Within transition-state theory on optB88-vdW//r2SCAN+rVV10, (cyclopentadienyl)tris(dimethylamido)hafnium adsorbed on a full inhibitor layer of hexanethiol (bound by HexSH → C6H13S* + ½ H2; 6.1 per nm²) on clean W(110) (A = 1.48 nm², P = 10 Pa) (remark: not checked against measurements; with estimated vibrations) is found to have a log10 of the equilibrium fractional coverage by the intact molecule, ignoring reactions (250 °C) of -10.6. H2O adsorbed on a full inhibitor layer of butylphosphonic acid (bound by BuPO3H2 + OH* → PC4H10O3* + H2O; 3.4 per nm²) on amorphous SiO2 with 4.1 OH per nm² (1.45 nm² cell, gas at 10 Pa) was studied in transition-state theory on ωB97M-V//r2SCAN+rVV10 (remark: r2SCAN+rVV10 missed its lab check on layers' densities and losses; one patch of a glass that a learned potential made; the slab has a lower form), where its log10 of the equilibrium fractional coverage by the intact molecule, ignoring reactions (250 °C) equals -4.4. Within transition-state theory on r2SCAN+rVV10, MoO2Cl2 adsorbed on a full inhibitor layer of CF3COOH (bound by CF3COOH + NH2* → C2O2F3* + NH3; 3.4 per nm²), less one molecule per cell, on amorphous Si3N4 with 4.3 NH2 and 4.3 NH per nm² (1.16 nm² cell, gas at 10 Pa) (remark: not checked against measurements; one patch of a glass that a learned potential made; the slab has a lower form; with estimated vibrations) is found to have a log10 of the equilibrium fractional coverage by the intact molecule, ignoring reactions (400 °C) of -6.4. Within transition-state theory on HSE06-D3(BJ)//r2SCAN+rVV10, tricarbonyl(trimethylenemethane)ruthenium adsorbed on a full inhibitor layer of bis(dimethylamino)dimethylsilane (bound by SiMe2(NMe2)2 + H* → SiC4H12N* + C2H7N; 2.0 per nm²) on a-TiO2 slab with 4.1 surface OH per nm² (A = 1.46 nm², P = 10 Pa) (remark: not checked against measurements; one patch of a glass that a learned potential made; with estimated vibrations) is found to have a log10 of the equilibrium fractional coverage by the intact molecule, ignoring reactions (250 °C) of -8.0. Within transition-state theory on rev-vdW-DF2//r2SCAN+rVV10, tetrakis(dimethylamido)hafnium adsorbed on a full inhibitor layer of acetic acid (bound by AcOH → C2H3O* + O* + ½ H2; 3.9 per nm²), less one molecule per cell, on clean Mo(110) (A = 1.54 nm², P = 10 Pa) (remark: not checked against measurements; with estimated vibrations) is found to have a log10 of the equilibrium fractional coverage by the intact molecule, ignoring reactions (250 °C) of -5.7. RuO4 adsorbed on a full inhibitor layer of butanoic acid (bound by nPrCOOH → C4H7O2* + ½ H2; 6.1 per nm²) on clean Cu(111) (A = 1.48 nm², P = 10 Pa) was studied in transition-state theory on r2SCAN+rVV10 (remark: not checked against measurements; it binds more strongly between the inhibitors; the adsorbed precursor is ionized, so this holds only at about one per cell; with estimated vibrations), where its log10 of the equilibrium fractional coverage by the intact molecule, ignoring reactions (250 °C) equals -4.8. Within transition-state theory on optB88-vdW//r2SCAN+rVV10, 1-hexene adsorbed on a-Al2O3 slab with 7.2 surface OH per nm² (A = 1.11 nm², P = 10 Pa) (remark: not checked against measurements; one patch of a glass that a learned potential made; the slab has a lower form) is found to have a log10 of the equilibrium fractional coverage by the intact molecule, ignoring reactions (250 °C) of -4.8. Tetrakis(dimethylamido)hafnium adsorbed on a full inhibitor layer of (dimethylamino)trimethylsilane (bound by SiMe3(NMe2) → SiC3H9* + C2H6N*; 1.3 per nm²), less one molecule per cell, on bare TiSi2 (C54) (001) (A = 1.57 nm², P = 10 Pa) was studied in transition-state theory on rev-vdW-DF2//r2SCAN+rVV10 (remark: not checked against measurements; the inhibitors move aside, over an unknown barrier; the slab has a lower form; with estimated vibrations), where its log10 of the equilibrium fractional coverage by the intact molecule, ignoring reactions (250 °C) equals 0.0. Tricarbonyl(2,3-dimethylbutadiene)ruthenium adsorbed on a full inhibitor layer of ethanol (bound by EtOH → C2H5O* + ½ H2; 6.7 per nm²) on clean TiN(100) surface (A = 1.78 nm², P = 10 Pa) was studied in transition-state theory on r2SCAN+rVV10 (remark: not checked against measurements; with estimated vibrations), where its log10 of the equilibrium fractional coverage by the intact molecule, ignoring reactions (250 °C) equals -11.1. TiCl4 adsorbed on a full inhibitor layer of aniline (bound by aniline → C6H6N* + ½ H2; 1.9 per nm²), less one molecule per cell, on clean Ru(0001) (A = 1.57 nm², P = 10 Pa) was studied in transition-state theory on r2SCAN+rVV10 (remark: not checked against measurements; with estimated vibrations), where its log10 of the equilibrium fractional coverage by the intact molecule, ignoring reactions (250 °C) equals 0.0. Within transition-state theory on r2SCAN+rVV10, tetrakis(dimethylamido)hafnium adsorbed on a full inhibitor layer of butylphosphonic acid (bound by BuPO3H2 + OH* → PC4H10O3* + H2O; 4.7 per nm²) on amorphous Ta2O5 with 4.7 OH per nm² (1.27 nm² cell, gas at 10 Pa) (remark: not checked against measurements; one patch of a glass that a learned potential made; the slab has a lower form; with estimated vibrations) is found to have a log10 of the equilibrium fractional coverage by the intact molecule, ignoring reactions (250 °C) of -9.1. Within transition-state theory on r2SCAN+rVV10, bis(cyclopentadienyl)ruthenium adsorbed on a-HfO2 slab with 6.7 surface OH per nm² (A = 1.19 nm², P = 10 Pa) (remark: not checked against measurements; one patch of a glass that a learned potential made) is found to have a log10 of the equilibrium fractional coverage by the intact molecule, ignoring reactions (250 °C) of -2.9. Bis(cyclopentadienyl)ruthenium adsorbed on 4H-SiC(0001), with one H on each top Si atom (0.98 nm² cell, gas at 10 Pa) was studied in transition-state theory on optB88-vdW//r2SCAN+rVV10 (remark: not checked against measurements; on the hexagonally stacked one of this polytype's two terraces), where its log10 of the equilibrium fractional coverage by the intact molecule, ignoring reactions (250 °C) equals -7.9. HfCl4 adsorbed on a full inhibitor layer of (dimethylamino)trimethylsilane (bound by SiMe3(NMe2) + H* → SiC3H9* + C2H7N; 2.8 per nm²), less one molecule per cell, on Cu2O(100) with 5.6 bridging OH per nm² (a model of copper's native oxide) (1.43 nm² cell, gas at 10 Pa) was studied in transition-state theory on optB88-vdW//r2SCAN+rVV10 (remark: not checked against measurements; with estimated vibrations), where its log10 of the equilibrium fractional coverage by the intact molecule, ignoring reactions (250 °C) equals 0.0. Within transition-state theory on HSE06-D3(BJ)//r2SCAN+rVV10, tetraisopropoxohafnium adsorbed on AlN(0001) slab in which three of every four top aluminum atoms carry NH2 and the fourth carries NH3 (A = 1.00 nm², P = 10 Pa) (remark: not checked against measurements; crowded by its periodic images; the polar slab has an unscreened field) is found to have a log10 of the equilibrium fractional coverage by the intact molecule, ignoring reactions (250 °C) of -3.9. Tricarbonyl(1,3-cyclohexadiene)ruthenium adsorbed on silicon (100) surface, 2×1 dimer reconstruction, with one hydrogen atom on each dimer atom (A = 1.18 nm², P = 10 Pa) was studied in transition-state theory on optB88-vdW//r2SCAN+rVV10 (remark: not checked against measurements), where its log10 of the equilibrium fractional coverage by the intact molecule, ignoring reactions (250 °C) equals -8.3. Tetrakis(dimethylamido)hafnium adsorbed on a full inhibitor layer of trimethoxy(propyl)silane (bound by Si(nPr)(OMe)3 + H* → SiC5H13O2* + CH4O; 2.0 per nm²) on amorphous WO3 with 4.1 OH per nm² (a model of tungsten's native oxide) (1.46 nm² cell, gas at 10 Pa) was studied in transition-state theory on HSE06-D3(BJ)//r2SCAN+rVV10 (remark: not checked against measurements; its electronic state is in doubt; may be too low, as electrons probably enter the slab's coarsely sampled conduction band; one patch of a glass that a learned potential made; the adsorbed precursor has a lower state, perhaps behind a barrier; with estimated vibrations), where its log10 of the equilibrium fractional coverage by the intact molecule, ignoring reactions (250 °C) equals -15.6. Tetrakis(dimethylamido)hafnium adsorbed on a full inhibitor layer of ethanol (bound by EtOH → C2H5O* + ½ H2; 5.4 per nm²), less one molecule per cell, on bare Co(0001) (1.47 nm² cell, gas at 10 Pa) was studied in transition-state theory on r2SCAN+rVV10 (remark: not checked against measurements; the reference layer relaxed to a lower form; with estimated vibrations), where its log10 of the equilibrium fractional coverage by the intact molecule, ignoring reactions (250 °C) equals -9.8.